| Formula | Symmetry | Functional | Result |
|---|---|---|---|
| Cs3Pu2Cl7 | I4/mmm | r2SCAN+rVV10 | site moments (Pu) 5.34 μB |
| Sr2NiIrO6 | P21/c | r2SCAN+U | quadrupole coupling size (Ni) 0.716 MHz; highest NQR line (Ni) 0.392 MHz |
| Ta5VSb2 | P-4m2 | r²SCAN | states at the Fermi level per eV per atom of its element (Ta 5d) 0.34; states at the Fermi level per eV per atom of its element (V 3d) 0.72; states at the Fermi level per eV per atom of its element (Sb 5s) 0.003; states at the Fermi level per eV per atom of its element (Sb 5p) 0.019 |
| TlSeS2 | P1 | r2SCAN+rVV10 | volume 28.1 Å³ per atom |